DFT results

According to PBEsol, monoclinic Sn2GeW3O15 (space group Cm) has a Sn–neighbour distance averaged over the 5 closest atoms of 2.052 Å and a Ge–neighbour distance averaged over the 5 closest atoms of 1.889 Å.

According to PBEsol, monoclinic SnWO5 (space group Cm) has a Sn–neighbour distance averaged over the 5 closest atoms of 2.051 Å.

At the PBE level, orthorhombic TiSnP2N6 (space group Imm2) shows a Sn–neighbour distance averaged over the 5 closest atoms of 2.094 Å.